Computed values

When AlNi in #221 (compressive loading in the [100] direction, uniaxial stress state) is calculated with r2SCAN meta-GGA (remark: past the first instability in r2SCAN), the distance between the Ni-Ni neighbours that the load stretches most (at 24% compressive strain) is 3.117 Å, the distance between the Ni-Ni neighbours that the load stretches most (at 26% compressive strain) is 3.142 Å, the distance between the Ni-Ni neighbours that the load stretches most (at 28% compressive strain) is 3.174 Å and the distance between the Ni-Ni neighbours that the load stretches most (at 30% compressive strain) is 3.225 Å.
When Ni in #225 (tensile axis ∥ [110], all other σij = 0) is calculated with GGA-PBEsol, the distance between the Ni-Ni neighbours that the load stretches most (at 8.5% tensile strain) is 2.658 Å, the distance between the Ni-Ni neighbours that the load stretches most (at 10% tensile strain) is 2.695 Å and the distance between the Ni-Ni neighbours that the load stretches most (at 12.5% tensile strain) is 2.757 Å.